compound, case, theory, remark, result
the gas-phase ligand exchange TiHBr3 + SiH4 → TiH2Br2 + SiH3Br, -, PW6B95-D3(BJ)//ωB97X-D3(BJ), not checked against measurements; the saddle lies below the separated products, "activation enthalpy at 298 K (from separated reactants, singlet path) 86.2 kJ/mol"
amorphous GaZnO_x (Ga/Zn = 1/2), "Zn atom (bonded to 4 O; 3.55 Å from the defect) at interstitial H (charge -1; as a hydroxyl; nearest metals Zn at 2.4 Å, Ga at 2.6 Å, Zn at 2.6 Å, Ga at 2.6 Å and Zn at 3.0 Å)", DFT-r2SCAN, "such values missed their lab check; a learned potential made the glass; metals trap two of the electrons, and in HSE06 such forms are almost never as stable as charge +1; the sign means little, as η is near 1", quadrupole coupling C_Q of ⁶⁷Zn 22.5 MHz; field-gradient asymmetry η 0.95
low-density amorphous InGaZnO4 (5.24 g/cm³), "O atom (bonded to 1 In, 1 Ga and 1 Zn; to 1 In, 1 Ga and 2 Zn without the defect; 2.75 Å from the defect) at an O vacancy with one H 3.1 Å away (charge -1; as H on metal; the missing O was bonded to 1 In, 2 Ga and 1 Zn; the metals nearest to the vacant site are Zn at 1.6 Å, In at 2.0 Å, Ga at 2.3 Å, In at 3.2 Å and Ga at 3.4 Å)", DFT-r2SCAN, "such values missed their lab check; a learned potential made the glass; it may ionize in a larger cell; metals trap two of the electrons, and in HSE06 such forms are almost never as stable as charge +1", quadrupole coupling C_Q of ¹⁷O 5.22 MHz; field-gradient asymmetry η 0.18
AlN(10-10) passivated with one NH2 group on every outermost Al and one H atom on every outermost N, "band of the antisymmetric Al-N stretch of NH bonded to three Al (one mode per cell) at the reacting site before the step N-H* + MoO2Cl2 → N-MoO2Cl* + HCl, 0.9 nm² cell", rev-vdW-DF2, "less sure, as it couples to atoms that were held", harmonic wavenumber 656 cm-1